Calculated properties

At the PET-OMat-S (machine-learned potential) level, a (100)-oriented surface of tetragonal zirconium trialuminide (t$_{film}$ = 4.0 Å) shows a specific surface energy of 1.57 J m⁻². According to r2SCAN+SOC, the (100) surface of Zr4PtCu (I422) (6.6 Å film) (remark: doubtful: it includes the strain energy of another functional's geometry) has a specific surface energy of 1.89 J m⁻². According to HSE06 hybrid DFT, a (010)-oriented surface of yttrium hafnium nitride Y$_5$HfN$_6$ (C2/m, monoclinic) (t$_{film}$ = 10.1 Å) (remark: doubtful: it includes the strain energy of another functional's geometry) has a specific surface energy of 2.13 J m⁻². According to HSE06 hybrid DFT, the (010) surface of Sn5Se4 (P21/c) (5.7 Å film) (remark: doubtful: it includes the strain energy of another functional's geometry) has a specific surface energy of 0.30 J m⁻². According to r2SCAN+rVV10, the (100) surface of BaMnAs2O8 (C2/m) (4.0 Å film) (remark: not the ground state) has a specific surface energy of 1.60 J m⁻². According to TM, the (010) surface of Ba2HfOS3 (Immm) (7.5 Å film) (remark: doubtful: it includes the strain energy of another functional's geometry) has a specific surface energy of 0.84 J m⁻². At the DFT (PBEsol) level, the (100) surface of matlockite-type BaFI (P4/nmm) (11.5 Å film) shows a specific surface energy of 0.37 J m⁻². According to r2SCAN meta-GGA, a (010)-oriented surface of scandium bismuth telluride Sc$_5$BiTe$_4$ (Immm, orthorhombic) (t$_{film}$ = 11.7 Å) has a specific surface energy of 0.31 J m⁻². At the r2SCAN+rVV10 level, the (010) surface of V2CuGa (P21/m) (4.7 Å film) shows a specific surface energy of 2.37 J m⁻². According to HISS+SOC, a (100)-oriented surface of PbClI (P4/nmm, tetragonal) (t$_{film}$ = 9.5 Å) (remark: doubtful: it includes the strain energy of another functional's geometry) has a specific surface energy of -0.01 J m⁻². According to optB88-vdW, the (100) surface of Ba2Cu2Cd2S5 (C2/m) (19.9 Å film) (remark: doubtful: it includes the strain energy of another functional's geometry) has a specific surface energy of 0.65 J m⁻². At the MACE-MPA-0 (machine-learned potential) level, the (001) surface of InGaTe3 (P21/c) (16.6 Å film) shows a specific surface energy of 0.22 J m⁻².